Calculated properties

Q: What does DD-PBE0 on HSE06 geometries give for Ni on Si's site in diamond cubic Si (Fd-3m) (charge -1, spin 1/2, about Cs symmetry, nucleus: Si with 4 Si at 2.35 to 2.40 Å, 3.64 Å from the atom with the most spin, mean of 4 alike) (remark: not the lowest state that a search found; the ground state is unsure)?
A: The net spin on the atom (in its Voronoi cell) is 0.019 electrons.

Q: What does DD-PBE0 on HSE06 geometries give for a vacancy of O in monoclinic HfO2 (P21/c) (charge +1, spin 1/2, on the O site with 3 Hf at a mean 2.08 Å, about C1 symmetry, nucleus: Hf with 7 O at 2.04 to 2.24 Å, 6.25 Å from the atom with the most spin)?
A: The net spin on the atom (in its Voronoi cell) is 0.004 electrons.

Q: What does r2SCAN on HSE06 geometries give for a silicon–carbon divacancy in beta-SiC (3C polytype, charge 0, spin 1, about C3v symmetry, nucleus: C with 4 Si at 1.88 to 1.91 Å, 2.98 Å from the atom with the most spin, mean of 6 alike)?
A: The net spin on the atom (in its Voronoi cell) is 0.030 electrons.